[rev-vdW-DF2] cleavage of chlorine from surface-bound Ta(CH₃)Cl, with Ta(CH₃) and Cl both staying adsorbed, on Al₃Ta(110) terminated by aluminum (remark: this method puts whole depositions too far uphill): reaction energy with each species adsorbed separately = 0.67 eV
[optB88-vdW//r2SCAN+rVV10] pristine Ru(0001), reaction Ru(chd)(CO)3 → C9H7O3Ru* + H* (by C-H scission; Ru(chd)(CO)3 = tricarbonyl(1,3-cyclohexadiene)ruthenium) at a full inhibitor layer of butylphosphonic acid (bound by BuPO3H2 → PC4H10O3* + ½ H2; 5.7 per nm²), less one molecule per cell,, cell footprint 1.57 nm² (remark: not checked against measurements; the reference layer relaxed to a lower form): reaction energy before product desorption, relative to the separated reactants = 1.79 eV